* amorphous indium-zinc oxide (1:1 In:Zn), Zn atom (bonded to 3 O; to 4 O without the defect; 1.65 Å from the defect) at an O vacancy (charge 0; the missing O was bonded to 1 In and 2 Zn; nearest metals Zn at 1.7 Å, In at 1.8 Å, Zn at 2.3 Å, Zn at 3.4 Å and Zn at 3.5 Å): LAK on r2SCAN geometries (remark: such values missed their lab check; a learned potential made the glass; the structure isn't a minimum in HSE06) quadrupole coupling C_Q of ⁶⁷Zn 21.2 MHz